DFT results

Task: estimate the HISS result for a Mn substitutional on Ga in wurtzite GaN (M_tot = 4 μ_B at q = 0, M_tot = 5 μ_B at q = -1) (remark: this method missed its lab check).
Answer: transition level above valence band (0/-1) 1.68 eV and transition level below conduction band (0/-1) 2.37 eV
When GaN (P63mc) is measured, the defect level above the valence band is 1.8 eV (for Mn, acceptor ionization energy) and the defect level below the conduction band is 1.9 eV (film, for Mn, acceptor, optical absorption threshold).

Q: What does HSE06 ΔSCF on r²SCAN+rVV10 geometries give for a C atom (in a molecule with no bond to the surface; bonded to 3 H and C; 0.5 Å below the adsorbate-free surface's top heavy atom) of intact adsorbed GaEt3 on a-SiO2 functionalized with OH at 4.1 groups/nm² (θ = 0.69 nm⁻²) (remark: its lab check passed, but had no case like this; one small patch, and a learned potential made the glass; the surface is metastable, as it has a lower form)?
A: The core-level C 1s binding energy (from the vacuum level of the adsorbate-free surface, calibrated to one measured line) is 289.89 eV.

Q: What does optB88-vdW//rev-vdW-DF2 give for the reaction Al(C2H5)I* → Al(C2H5)* + I* on Al-terminated γ-TiAl(110) (remark: this method puts whole depositions too far uphill)?
A: The reaction energy (each species adsorbed separately) is 0.04 eV.

Q: What does transition-state theory on r²SCAN+rVV10 give for the reaction AsH3(g) + H* → AsH2* + H2(g) (exchange with a surface group; the two bonds swap partners) at a surface Si atom at a step's edge on H-terminated Si(001)-(2×1) stepped surface whose SB step edges are not rebonded (surface cell area 4.73 nm²) (remark: not checked against measurements)?
A: The log10 of the rate of crossing the barrier in s⁻¹ (from the gas at 1 Torr, per free site, 400 °C) is -10.8, the log10 of the rate of crossing the barrier in s⁻¹ (from the gas at 1 Torr, per free site, 600 °C) is -7.6, the log10 of the rate of crossing the barrier in s⁻¹ (from the gas at 1 Torr, per free site, 800 °C) is -5.5, the log10 of the rate of crossing the barrier in s⁻¹ (from the gas at 1 Torr, per free site, 1000 °C) is -4.1 and the log10 of the rate constant of crossing the barrier in s⁻¹ (from the adsorbed state, 400 °C) is -2.7.

Task: estimate the LDA result for a 5-layer stack of BN in Ab Bc Ca Ac Ca stacking (stacking listed bottom to top, anions in uppercase) (remark: not checked against measurements).
Answer: lattice constant (fixed at the lone layer's) 2.489 Å, electrostatic potential step (vacuum above minus below) 297.7 mV and out-of-plane 2D polarization (positive upward) 2.636 pC/m

Task: estimate the r²SCAN+rVV10//rev-vdW-DF2 result for Si-terminated TiSi(210) (lattice parameters b < c < a) covered with atomic chlorine (0.97 nm² surface supercell) (remark: not checked against measurements).
Answer: mean formation energy per adsorbate (8.2 per nm², against Cl2(g)) -2.11 eV and mean formation energy per adsorbate (10.3 per nm², against Cl2(g)) -1.86 eV

Task: estimate the r²SCAN+rVV10 result for the reaction Si-N + NH3 → Si-NH2 + H-N of one molecule with one Si-N bond in a-SiCN:H with 21 at.% H (modeled as Si46N32C26H28) (bond with the minimum transition-state energy among those sampled) (remark: barely checked against measurements; the glass is a bond-switching model; this glass's gap and easiest reactions may be those of defects; probably about 0.2 eV too low, to judge by coupled cluster on molecules; the molecule may have easier ways to react).
Answer: activation barrier (from the molecule's lowest state beside the bond) 0.28 eV

Task: estimate the optB88-vdW//rev-vdW-DF2 result for the reaction CH3NCH2* → CH3NCH* + H* on Ru/Si-terminated CsCl-type RuSi(110) (remark: the same calculation in rev-vdW-DF2 missed its lab check).
Answer: activation barrier from the adsorbed reactant 0.67 eV and energy of the transition state relative to the gas-phase reactant -0.56 eV

Task: estimate the LAK on r²SCAN geometries result for an O atom (bonded to 2 In and 2 Zn; 2.56 Å from the defect) at an O vacancy holding two H (charge 0; as two H on metals; the missing O was bonded to 2 In and 1 Ga; nearest metals Ga at 1.7 Å, In at 2.0 Å, In at 2.4 Å, Ga at 3.3 Å and Zn at 3.8 Å) in amorphous InGaZnO4 with a low mass density of 4.75 g cm⁻³ (remark: such values missed their lab check; a learned potential made the glass).
Answer: quadrupole coupling C_Q of ¹⁷O 3.42 MHz

Q: What does detailed balance with unit sticking on rev-vdW-DF2 give for HCl on Ni-terminated δ-Ni2Si(100), axes b < a < c (remark: this method missed its lab check on binding energies; some starts fell apart, so it may be short-lived)?
A: The log10 of the desorption rate constant in s⁻¹ (200 °C) is 9.5, the log10 of the desorption rate constant in s⁻¹ (300 °C) is 10.2 and the log10 of the desorption rate constant in s⁻¹ (400 °C) is 10.7.

Task: estimate the transition-state theory on rev-vdW-DF2//r²SCAN+rVV10 result for the reaction Si(nPr)(OMe)3 → C6H15O3Si* + H* (by C-H scission; Si(nPr)(OMe)3 = trimethoxy(propyl)silane) on clean (001) surface of C54-type TiSi2 (1.57 nm² slab cell, gas phase at 10 Pa) (remark: this method missed its lab check on sticking probabilities; a lower, reacted state exists; assumes that the H is carried off; includes a rearrangement of the surface; the slab has a lower form; with estimated vibrations).
Answer: log10 of the net rate per site in s⁻¹, ignoring competing reactions (150 °C) 0.7, log10 of the net rate per site in s⁻¹, ignoring competing reactions (250 °C) 2.8, log10 of the net rate per site in s⁻¹, ignoring competing reactions (350 °C) 3.0 and log10 of the net rate per site in s⁻¹, ignoring competing reactions (450 °C) 1.9

Q: What does r2SCAN give for Nb on Hf's site in a stack of monoclinic HfO2(001) between Ti3AlC(001) electrodes (2.2 Å from the electrode surface plane at interface 1, coordinated by 6 O, 7.5×10¹³ cm⁻²) (remark: one site in one model)?
A: The number of Bader electrons that the electrode gains from the defect is -0.56, the length of the Nb atom's shortest bond, to O is 1.91 Å and the Bader charge of the Nb atom is 1.23 e.

Q: What does ωB97M-V//ωB97X-D3(BJ) give for gaseous AlF3(CO) (name: carbonyltrifluoroaluminium) (remark: DFT may falsely share the charge between the ion's pieces)?
A: The change in the cation's energy on relaxing from the neutral's geometry (the cation is in loosely held pieces) is -1.20 eV.

Q: What does r²SCAN+rVV10 give for the band of the C-C stretch of CH3 bonded to C (mixed with the rock of CH3 bonded to C; skeletal bend at S bonded to C and three Ru; one mode per cell) at the reacting site after the step EtSH → SEt* + H* (EtSH dissociates at a bond to H) on clean Ru(0001) surface (1.0 nm² supercell) (remark: not checked against measurements; the product may have lower forms)?
A: The infrared intensity (per cell, field normal to the surface) is 1.4 km/mol.

Q: What does CCSD(T)//ωB97X-D3(BJ) give for gaseous Al(vinyl)Cl2 (name: dichloro(vinyl)aluminium) (remark: not checked against measurements)?
A: The vertical ionization energy is 10.93 eV, the adiabatic ionization energy is 9.94 eV, the adiabatic electron affinity is 0.87 eV and the anion vertical detachment energy is 1.97 eV.

Q: What does HSE06 on r²SCAN geometries give for an O atom (bonded to 1 In and 3 Zn; 2.55 Å from the defect) at an O vacancy holding two H (charge +2; as one H on metal and a hydroxyl; the missing O was bonded to 2 In and 2 Zn; nearest metals Zn at 1.9 Å, In at 2.0 Å, In at 2.3 Å, Zn at 3.0 Å and Zn at 3.5 Å) in amorphous In-Zn oxide (In:Zn = 1:2) (remark: such values missed their lab check; a learned potential made the glass; the sign means little, as η is near 1)?
A: The quadrupole coupling C_Q of ¹⁷O is -2.30 MHz.

Task: estimate the PBEsol ΔSCF on r²SCAN+rVV10 geometries result for a surface Mo atom (bonded to 10 Mo, and to 2 Cl of the adsorbate; 0.1 Å above the adsorbate-free surface's top heavy atom) beside reacted SiCl2 (split into Si (on Mo) and 2 × Cl (on Mo)) on clean Mo(110) surface (θ = 0.89 nm⁻²) (remark: its lab check passed, but had no case like this; other products may be lower).
Answer: core-level Mo 3d5/2 binding energy (from the Fermi level, calibrated to one measured line) 227.82 eV and core-level Mo 3d5/2 binding-energy shift (relative to the substrate's own line) -0.08 eV

Task: estimate the PBEsol result for an isolated Nb adatom on one pseudomorphic Nb layer grown on Ta(110) (remark: the same calculation in r2SCAN+rVV10 missed its lab check on metal adatoms; functionals disagree on its spin; the added element's arrangement is assumed).
Answer: adsorption energy from the free atom (negative if bound) -6.117 eV

Q: What does transition-state theory on r²SCAN+rVV10 give for the reaction As-Se + H2O → As-OH + H-Se of one molecule with one As-Se bond in amorphous As2Se3 (at one 2.43 Å bond picked as typical, with the attacked As bonded to 3 Se, and the leaving Se to 2 As at an angle of 98° to the bond) (remark: not checked against measurements; a learned potential made the glass; no tunnelling or back reaction)?
A: The log10 of the prefactor in s⁻¹ (including the zero-point term, 25 °C) is 15.2, the log10 of the rate constant in s⁻¹ (once the molecule is beside the bond, 400 °C) is 2.0, the log10 of the rate per bond in s⁻¹ (in equilibrium with the gas at 1 bar, 400 °C) is -3.3, the log10 of the prefactor in s⁻¹ (including the zero-point term, 400 °C) is 13.7, the log10 of the rate constant in s⁻¹ (once the molecule is beside the bond, 900 °C) is 6.6 and the log10 of the rate per bond in s⁻¹ (in equilibrium with the gas at 1 bar, 900 °C) is 0.7.

Task: estimate the PBE0-D3(BJ)/SMD//B3LYP-D4 with 12 explicit outer waters result for the aqueous equilibrium [Zr(HPO4)(OH)2(H2O)3] + H3PO4 + H2O ⇌ [Zr(HPO4)(H2PO4)(OH)(H2O)5] (ligand, in any protonation state: phosphate) (remark: not checked against measurements, and ωB97M-V/SMD's mean absolute error on binding constants is 1.8 log units).
Answer: log10 of the equilibrium constant at 25 °C 3.2

Q: What does PBEsol ΔSCF on r²SCAN+rVV10 geometries give for a C atom (in C8H8O2Ru; bonded to H, 2 C and Ru; C-C 1.42 to 1.43 Å, C-Ru 2.16 Å; one of 2 alike) of the adsorbed product of the step Ru(chd)(CO)3 → Ru(chd)(CO)2* + CO (chd = 1,3-cyclohexadiene) on β-Si3N4(0001) slab terminated by 6.0 NH2 and 6.0 NH per square nanometer of surface (θ = 0.67 nm⁻²) (remark: its lab check passed, but had no case like this; the product may have lower forms)?
A: The core-level C 1s binding energy (from the vacuum level of the adsorbate-free surface, calibrated to one measured line) is 288.98 eV.

Q: What does r²SCAN with HSE06 band edges give for a Ge substitutional on Si in β-MoSi2 (remark: this method missed its lab check)?
A: The only stable charge is 0.00 e.

Task: estimate the r2SCAN result for an In atom (bonded to 5 O; 3.81 Å from the defect) at interstitial H (charge +1; as a hydroxyl; nearest metals Zn at 2.5 Å, In at 2.6 Å, Zn at 2.6 Å, Zn at 2.6 Å and Zn at 2.6 Å) in a-In-Zn-O (cation ratio In:Zn = 1:3) (remark: not checked against measurements; a learned potential made the glass; without the cell's charged background, about 0.2 eV higher per unit of positive charge; with the core hole its sign may differ).
Answer: initial-state In 1s binding-energy shift (relative to its element's mean in the defect-free film) 0.01 eV and initial-state In 1s binding-energy shift (relative to the same atom without the defect) 0.15 eV

Q: What does HSE06 on r²SCAN geometries give for an O atom (bonded to 1 In and 2 Ga; 3.34 Å from the defect) at an O vacancy holding one H (charge +1; as H on metal; the missing O was bonded to 3 Ga; nearest metals Ga at 1.7 Å, Ga at 2.7 Å, Zn at 3.2 Å, Ga at 3.3 Å and Zn at 3.5 Å) in amorphous In-Ga-Zn oxide (In:Ga:Zn = 1:2:1) (remark: such values missed their lab check; a learned potential made the glass)?
A: The quadrupole coupling C_Q of ¹⁷O is 4.96 MHz.